First-principles data

Calculations on an isolated C⁰–Au⁰ atom pair (lowest state found, referenced to the free atoms) with scalar-relativistic MP2 (remark: not checked against measurements) yield an energy relative to the separated atoms at R = 0.5 Å of 748.5 eV, an energy relative to the separated atoms at R = 0.6 Å of 420.4 eV, an energy relative to the separated atoms at R = 0.7 Å of 237.8 eV, an energy relative to the separated atoms at R = 0.8 Å of 135.8 eV, an energy relative to the separated atoms at R = 0.9 Å of 78.51 eV and an energy relative to the separated atoms at R = 1 Å of 45.39 eV.
Calculations on an isolated pair of neutral Zr and Sn atoms (lowest electronic state found, relative to the separate atoms) with scalar-relativistic ωB97M-V (remark: not checked against measurements) yield an energy relative to the separated atoms at R = 1.3 Å of 71.07 eV, an energy relative to the separated atoms at R = 1.4 Å of 48.13 eV, an energy relative to the separated atoms at R = 1.5 Å of 32.48 eV, an energy relative to the separated atoms at R = 1.6 Å of 21.56 eV, an energy relative to the separated atoms at R = 1.8 Å of 9.073 eV and an energy relative to the separated atoms at R = 2 Å of 2.803 eV.
With scalar-relativistic MP2, we obtain for an isolated pair of neutral He and Cu atoms (lowest electronic state found, relative to the separate atoms) (remark: not checked against measurements) an energy relative to the separated atoms at R = 0.05 Å of 11416.9 eV, an energy relative to the separated atoms at R = 0.07 Å of 7175.3 eV, an energy relative to the separated atoms at R = 0.1 Å of 4217.0 eV, an energy relative to the separated atoms at R = 0.125 Å of 2955.8 eV, an energy relative to the separated atoms at R = 0.15 Å of 2169.8 eV and an energy relative to the separated atoms at R = 0.2 Å of 1259.9 eV.
With scalar-relativistic Hartree-Fock, we obtain for an isolated Cl⁰–Nb⁰ atom pair (lowest state found, referenced to the free atoms) (remark: not checked against measurements) an energy relative to the separated atoms at R = 0.6 Å of 747.8 eV, an energy relative to the separated atoms at R = 0.7 Å of 466.0 eV, an energy relative to the separated atoms at R = 0.8 Å of 298.7 eV, an energy relative to the separated atoms at R = 0.9 Å of 192.3 eV, an energy relative to the separated atoms at R = 1 Å of 124.7 eV and an energy relative to the separated atoms at R = 1.1 Å of 81.26 eV.